Sc3Rh in Pnma by r²SCAN => formation energy from the elements -0.58 eV/atom